Task: estimate the DFT-r2SCAN result for Nb5PdPt4 [P4/mmm, tetragonal].
Answer: colour CIELAB (L*) 83, colour CIELAB (a*) 0.00, colour CIELAB (b*) 7 and colour CIELAB (C*) 7

Q: What does r²SCAN+rVV10 give for C16H18FNO2 [C2, monoclinic]?
A: The mean Bader charge (C) is 0.13 e, the mean Bader charge (H) is 0.13 e, the mean Bader charge (O) is -1.29 e, the mean Bader charge (N) is -1.20 e and the mean Bader charge (F) is -0.69 e.

Q: What does DFT-r2SCAN give for Fe2CoInN [P4/mmm, tetragonal]?
A: The magnetisation is 1.10 T and the spin polarisation at Fermi level is -57 %.

Q: What does DFT-r2SCAN give for NiPt2In4 [R-3m, rhombohedral]?
A: The width of hyperbolic range is 0.00 eV and the mean interband ε2 from 800 to 2500 nm is 39.